formula; space group; case; theory; remark; result; experiment
Zn2SnO4; I-42m; -; PBEsol+D3(BJ); doubtful: it includes the strain energy of another functional's geometry; E_form -1.41 eV per atom; -
Mg2SiO4; P-3m1; +2% biaxial strain in the (0001) plane; HSE; -; computed lowest direct bandgap 6.453 eV; unstrained Mg2SiO4 (forsterite, Pnma): band gap = 8.7 eV (300 K, normal-incidence specular reflectance)
Ge2SSe2Te; P3m1; on the lattice of Zr2SSe2Te; r²SCAN; -; density of electronic states g(E) within roughly 0.2 eV on either side of the Fermi level 0.323 states/eV per atom; -
Au2B; P63/mmc, no. 194; -; RPA@r2SCAN; doubtful: it includes the strain energy of another functional's geometry; E_form 0.58 eV per atom; -
AsGeMgP; R3m, no. 160; -; GGA-PBEsol; -; incompressibility 55 GPa; -
CdPb5S2Se4; P1, no. 1; -; LDA; doubtful; effective mass of electrons 0.27 m0; -
Ba2TeI2; R-3m; -; optB88-vdW; -; incompressibility 15 GPa; -
Ni2Sc2Si; Immm, no. 71; (001) in-plane biaxial strain of -2.25%, no out-of-plane cell relaxation; HSE; -; "density of electronic states g(E) within roughly 0.2 eV on either side of the Fermi level 0.473 states/eV per atom; strain energy Es 17.55 meV/atom; average in-plane normal stress (+ tensile, − compressive) -8.608 GPa"; -